Simulation summary

Task: estimate the GGA-PBEsol result for Rh(111)-supported Co4 cluster (most stable 3D or vertical isomer).
Answer: smallest Co-Co separation within the cluster 2.25 Å, shortest bond length to surface Rh 2.42 Å, net atomic charge summed over the cluster, Bader method 0.69 e, m_s of the cluster (Hirshfeld, net) 8.1 μB and adhesion energy relative to the free cluster frozen in its supported geometry (positive = bound) 9.23 eV

Task: estimate the PW6B95-D3(BJ)//ωB97X-D3(BJ) result for the reaction of Ga(C₂H₅)₃ with N₂H₄ to form Ga(NH₂NH)(C₂H₅)₂ and C₂H₆ in the gas phase.
Answer: Δ_rH(298 K) -72.1 kJ/mol

Q: What does DD-PBE0 on r²SCAN geometries give for an interstitial Rb impurity in carbon-doped silicon oxide (SiCOH) with 2 CH3 per 3 Si (E_F at midgap) (remark: not checked against measurements; the glass is a bond-switching model)?
A: The energetically favored charge state is 1 e.

Task: estimate the DFT-LDA result for cation-codoped polar orthorhombic Hf₀.₅Zr₀.₅O₂ containing Mg (3.12% of cation sites) and W (3.12% of cation sites) (σ = 0, Hf₁₅Zr₁₅MgWO₆₄ SQS (one configuration), monodomain, direction 1 = longest axis, direction 3 = +P defined from the fluorite structure) (remark: not checked against measurements).
Answer: 33 component of the piezoelectric stress tensor e -1.63 C m⁻², 31 component of the piezoelectric stress tensor e -1.47 C m⁻², 32 component of the piezoelectric stress tensor e -1.53 C m⁻², 15 component of the piezoelectric stress tensor e -0.21 C m⁻² and 24 component of the piezoelectric stress tensor e 0.73 C m⁻²

Q: What does HSE06 on r²SCAN geometries give for an In atom (bonded to 5 O; 3.96 Å from the defect) at an O vacancy holding one H (charge -1; as H on metal; the missing O was bonded to 1 Ga and 2 Zn; nearest metals Ga at 1.5 Å, Zn at 1.7 Å, Zn at 1.8 Å, Zn at 2.7 Å and Ga at 3.3 Å) in amorphous In-Ga-Zn oxide (In:Ga:Zn = 1:3:6) (remark: such values missed their lab check, which had only other elements; a learned potential made the glass; metals trap two of the electrons, and in HSE06 such forms are almost never as stable as charge +1)?
A: The ¹¹⁵In nuclear quadrupole coupling constant (C_Q) is 205 MHz.

Q: What does rev-vdW-DF2 give for the reaction Mo(EtCp)2* → Mo(cyclo[C(CHCH3)CHCHCHCH])(EtCp)* + H* on Mo(110) (remark: this method missed its lab check)?
A: The activation energy from the adsorbed reactant is 0.54 eV.

Task: estimate the scalar-relativistic LDA result for the isolated neutral Cd–Cd diatomic system (lowest-energy state found, zero impact parameter, as a function of c.m. collision energy) (remark: not checked against measurements).
Answer: r_min(E = 1000 eV) 0.712 Å and r_min(E = 3000 eV) 0.515 Å

Q: What does B3LYP-D4/C-PCM with no outer waters give for In(OH)(H₂O)₅²⁺ (aq) (octahedral structure, 2S + 1 = 1)?
A: The maximum harmonic vibrational wavenumber is 3802 1/cm.